Si0.5Ge0.5(100)(2×1) with one Cl per dimer atom, etch step (*Si)GeCl3 + Cl(g) → *Si• + GeCl4(g) (Cl• breaking the last Ge-Si back bond, from the Ge side; once the site has reacted with 2 Cl2), starting geometry around one Ge atom: Ge-Cl bonds of 2.17, 2.17 and 2.17 Å, Ge-Si bond of 2.52 Å, in a cell of 1.22 nm²
functional: HSE06-D3(BJ)//r2SCAN+rVV10
remark: this method missed its lab check on barriers; includes the strain of a crowded layer; its electronic state is in doubt; one random arrangement of the alloy; semilocal DFT tends to lower or remove radicals' barriers
E_a,rev (from the adsorbed products): 3.74 eV

Ga dangling bond (two Sb and one O neighbours) near the interface of Al2O3 on Ga-terminated GaSb(001), 0.2 Å into the GaSb from interface 1, the upper cation-terminated (001) face of GaSb against Al2O3, total charge 0, reaction: Ga• + HF → Ga-F + H
functional: HSE06
remark: one path at one site in one model; the released atom ends up bonded, not free; an end point may not be fully relaxed; the climb out of an intermediate well exceeds this barrier; more than one step, with one saddle converged; the products have a lower arrangement; not checked against measurements
E_a,rev: 0.89 eV